Within r²SCAN, Ba₃Sn₅ (space group Cmcm) is found to have an interband ε2 (3 eV) of 13 and an interband ε2 (5 eV) of 5.7.
Within r²SCAN, Y₃Mo₂N₆ (space group I4/mmm) is found to have an interband ε2 (3 eV) of 9.6 and an interband ε2 (5 eV) of 7.4.
Within r²SCAN, Ca₄Rh₇Bi₆ (space group Im3̄m) is found to have an interband ε2 (3 eV) of 7.6 and an interband ε2 (5 eV) of 7.7.
Within r²SCAN, ScHf₂Zn₂ (space group Cmcm) is found to have an interband ε2 (3 eV) of 15 and an interband ε2 (5 eV) of 6.3.